First-principles data

1. AgP10 in P-1: r2SCAN+rVV10 nearest-neighbour spacing d(P–P) 2.15 Å, distance between the nearest silver and phosphorus atoms 2.45 Å
2. bismuth nickel protactinium oxide BiNiPaO6 in P312, #149: r2SCAN+U effective mass of electrons in the (001) plane 3.7 m0, electron effective mass along the c axis 1.1 m0
3. scandium gold antimonide Sc5Au2Sb in I4/mcm, #140: r2SCAN real part of the dielectric function at 633 nm -1.4, imaginary part of the dielectric function at 633 nm 14
4. Sc3CBi in Pm-3m, #221: r2SCAN single-crystal elastic constant C11 206 GPa, single-crystal elastic constant C12 46.4 GPa, single-crystal elastic constant C44 68.0 GPa